Formula; Case; Functional; Remark; Binding energy (positive if bound) relative to interstitial H 7.0 Å into the 4H-SiC (Fermi level at the CBM of 4H-SiC) [eV]
C on Si's site with added H near the interface of SiO2 on the polar faces of 4H-SiC; 3.2 Å into the 4H-SiC from interface 1, the Si face, (0001), of 4H-SiC against SiO2; DFT-HSE06; "one site in one model; not checked against measurements"; 1.80